HfNbMn (I4mm) by r²SCAN => color coordinate L* 81, CIELAB a* 1, yellowness (b*) -3, CIELAB chroma 3
AgCrTiS4 (I212121) by r²SCAN => effective hole mass parallel to a 0.22 m0, hole effective mass along [001] 0.51 m0, hole effective mass along the b axis 1.6 m0